Formula, Symmetry, Theory, Result
ZrSc3, Pmm2, DFT-r2SCAN, resistivity times mean free path along worst axis 45.1 ×10⁻¹⁶ Ω m²
PaAcBa2N4, P2/m, DFT-r2SCAN, resistivity times mean free path along worst axis 543 ×10⁻¹⁶ Ω m²
GaCo2LaN, Cmcm, DFT-r2SCAN, resistivity times mean free path along worst axis 60.1 ×10⁻¹⁶ Ω m²
AuPt3Ba2Sb4, P-4m2, r2SCAN+rVV10, resistivity times mean free path along worst axis 43.2 ×10⁻¹⁶ Ω m²
SnTlPt6, P4/mmm, DFT-r2SCAN, resistivity times mean free path along worst axis 22.2 ×10⁻¹⁶ Ω m²
Mg4Au2Zn, R-3m, DFT-r2SCAN, resistivity times mean free path along worst axis 15.0 ×10⁻¹⁶ Ω m²
Zn2Au4Cu3, C2/m, DFT-r2SCAN, resistivity times mean free path along worst axis 12.0 ×10⁻¹⁶ Ω m²
Y8SbTe4Se3, R-3m, r2SCAN+rVV10, resistivity times mean free path along worst axis 41.0 ×10⁻¹⁶ Ω m²
In3Cr2Sc4C3, C2/c, DFT-r2SCAN, resistivity times mean free path along worst axis 162 ×10⁻¹⁶ Ω m²
GaPd4Sc5, P4/mmm, DFT-r2SCAN, resistivity times mean free path along worst axis 14.9 ×10⁻¹⁶ Ω m²
Pt4NbHf, C2/m, DFT-r2SCAN, resistivity times mean free path along worst axis 23.9 ×10⁻¹⁶ Ω m²
Sc3Co2In3, P-62m, DFT-r2SCAN, resistivity times mean free path along worst axis 40.4 ×10⁻¹⁶ Ω m²
Pt10YLa, Pmmm, DFT-r2SCAN, resistivity times mean free path along worst axis 14.7 ×10⁻¹⁶ Ω m²
RuY2B10, Pbam, DFT-r2SCAN, resistivity times mean free path along worst axis 54.6 ×10⁻¹⁶ Ω m²
Y5Zn2Te, I4/mcm, DFT-r2SCAN, resistivity times mean free path along worst axis 51.3 ×10⁻¹⁶ Ω m²; spin polarisation of current 14 %
Pd8Ti2Sb, C2/m, DFT-r2SCAN, resistivity times mean free path along worst axis 27.8 ×10⁻¹⁶ Ω m²
Y5PtSe4, I4/mmm, DFT-r2SCAN, resistivity times mean free path along worst axis 23.6 ×10⁻¹⁶ Ω m²
Ga4RhRu2La, R-3m, DFT-r2SCAN, resistivity times mean free path along worst axis 31.9 ×10⁻¹⁶ Ω m²
InCuPd2, I4/mmm, DFT-r2SCAN, resistivity times mean free path along worst axis 14.2 ×10⁻¹⁶ Ω m²
PdNi3Se8, C2/m, r2SCAN+rVV10, resistivity times mean free path along worst axis 30.9 ×10⁻¹⁶ Ω m²
chromium diboride, P63/mmc, DFT-r2SCAN, resistivity times mean free path along worst axis 16.1 ×10⁻¹⁶ Ω m²
Pt4Sr3As4, Pmmm, DFT-r2SCAN, resistivity times mean free path along worst axis 35.4 ×10⁻¹⁶ Ω m²
Sr2SnGe2, Cmmm, DFT-r2SCAN, resistivity times mean free path along worst axis 29.0 ×10⁻¹⁶ Ω m²
Al3Zr2Sc3, Immm, DFT-r2SCAN, resistivity times mean free path along worst axis 21.0 ×10⁻¹⁶ Ω m²
Sn4In2PdSr2, I4/mmm, DFT-r2SCAN, resistivity times mean free path along worst axis 25.3 ×10⁻¹⁶ Ω m²
ZnRh2Ti3, P-3m1, DFT-r2SCAN, resistivity times mean free path along worst axis 11.9 ×10⁻¹⁶ Ω m²
dicalcium ruthenate, I4/mmm, DFT-r2SCAN, resistivity times mean free path along worst axis 206 ×10⁻¹⁶ Ω m²; spin polarisation of current -100 %
BaAgCuCl5, C2/c, r2SCAN+U+rVV10, resistivity times mean free path along worst axis 584 ×10⁻¹⁶ Ω m²
SrPdAs2, Cmcm, DFT-r2SCAN, resistivity times mean free path along worst axis 49.8 ×10⁻¹⁶ Ω m²
NiPd4Al5, P4/mmm, DFT-r2SCAN, resistivity times mean free path along worst axis 9.97 ×10⁻¹⁶ Ω m²
Al4IrLaSi2, P4/mmm, DFT-r2SCAN, resistivity times mean free path along worst axis 29.7 ×10⁻¹⁶ Ω m²
Pd5Co3, P4/mmm, DFT-r2SCAN, resistivity times mean free path along worst axis 14.6 ×10⁻¹⁶ Ω m²; spin polarisation of current 43 %